| Crystal | Symmetry | Method | net spin moment [μB/atom] |
|---|---|---|---|
| La2CoRh4P3 | P-4m2 | DFT (r2SCAN) | 0.25 |
| CoNiPt6 | P4/mmm | DFT (r2SCAN) | 0.58 |
| Cu2PuCl6 | P21/c | r²SCAN+U+rVV10 | 0.44 |
| C20H20Br2CuN4O4 | P-1 | r²SCAN+rVV10 | 0.00 |
| Mn8Fe3N8 | C2/m | DFT (r2SCAN) | 0.00 |
| ordered Ba0.5Ca0.5N2 | C2 | DFT (r2SCAN) | 0.00 |
| Rb2PbCoF6 | C2/m | r²SCAN+U | 0.00 |
| Rb2Li2PaSe4 | C2/m | r²SCAN+rVV10 | 0.00 |
| BiGa2Te4 | I4/m | r²SCAN+rVV10 | 0.00 |
| Cs2Zn2F7 | Cmmm | DFT (r2SCAN) | 0.00 |
| Ni3Co3Te2O16 | Cm | r²SCAN+U | 0.04 |
| Y3Ni7Pd2 | R-3m | DFT (r2SCAN) | 0.12 |
| Cs2CuBr2Cl2 | Cmce | r²SCAN+rVV10 | 0.14 |
| TaNiS5 | Cmcm | r²SCAN+rVV10 | 0.00 |
| BaGa3Cr9O19 | P63mc | r²SCAN+U | 0.00 |
| La2YNi | Pnma | DFT (r2SCAN) | 0.08 |
| Ba2LaOsO6 | Fm-3m | DFT (r2SCAN) | 0.00 |
| MnRhPdSn | I-4m2 | DFT (r2SCAN) | 0.00 |
| PuH2Br6 | C2/c | r²SCAN+rVV10 | 0.00 |
| V3CrAl | C2/m | DFT (r2SCAN) | 0.00 |
| NbFe2Pt | P4/mmm | DFT (r2SCAN) | 0.72 |
| Mg3NiPd2 | P4/mmm | DFT (r2SCAN) | 0.04 |
| Y4FeB14 | P4/mnc | DFT (r2SCAN) | 0.00 |
| LiMo6Cl13 | P-1 | r²SCAN+U | 0.00 |